1. bare Mo(110), MoO2Cl2 adsorbed on a full inhibitor layer of chlorotrimethylsilane (bound by SiMe3Cl → SiC3H9* + Cl*; 2.0 per nm²), less one molecule per cell,, 1.54 nm² cell: r²SCAN+rVV10 (remark: not checked against measurements) molecular adsorption energy (negative if bound) -5.47 eV